Simulation summary

Q: What does r2SCAN+rVV10 give for a ferroelectric o-phase (Pca21) Hf$_{0.5}$Zr$_{0.5}$O$_2$ (111) layer between two grounded Ru (0001) contacts (6 cation planes thick, ordered alloy, hcp Ru strained to fit the film, abrupt single-domain model, polarization counted from cubic fluorite, with Sc in place of all the outermost cations and 1/2 O removed for each outermost cation at its top interface) (remark: not checked against measurements; such voltages were far off in lab checks, mostly with the wrong sign)?
A: The (φ$_n$^top − φ$_n$^bottom)/e at zero displacement field is 0.25 V.

Task: estimate the PBEsol on r2SCAN+rVV10 geometries result for a ferroelectric Pca2_1 HfO$_2$(001) film sandwiched between Ti-terminated TiN(111) electrodes under short-circuit conditions (8 cation planes thick, rock-salt TiN strained to fit the film, abrupt single-domain model, polarization counted from cubic fluorite, with 1/2 O removed and 1/2 F added for each outermost cation at its top interface) (remark: not checked against measurements; such voltages were far off in lab checks, mostly with the wrong sign).
Answer: (φ$_n$^top − φ$_n$^bottom)/e at zero displacement field -0.01 V

Q: What does r2SCAN+rVV10 give for the CoSi$_2$(001)/Pca2_1-Hf$_{0.5}$Zr$_{0.5}$O$_2$(001)/CoSi$_2$(001) junction in short circuit with Si termination of both electrodes (8 cation planes thick, ordered alloy, fluorite-type CoSi2 strained to fit the film, abrupt single-domain model, polarization counted from cubic fluorite, with 1/2 F added for each outermost cation at its top interface) (remark: not checked against measurements; the electrode is strained by up to 5.1%; an electrode reconstructed; such voltages were far off in lab checks, mostly with the wrong sign)?
A: The (φ$_n$^top − φ$_n$^bottom)/e at zero displacement field is -0.01 V.

Q: What does r2SCAN+rVV10 give for a shorted capacitor of tetragonal (P4mm) PbTiO3 (001) between Ni-ended NiAl(001) electrodes (16 cation planes thick, ending in TiO2 below and PbO above, CsCl-type NiAl strained to fit the film, abrupt single-domain model) (remark: not checked against measurements; carriers spilled into the film in r2SCAN+rVV10, so barriers and fields reflect a pinned band edge, not the interface; such voltages were far off in lab checks, mostly with the wrong sign)?
A: The (φ$_n$^top − φ$_n$^bottom)/e at zero displacement field is 0.57 V.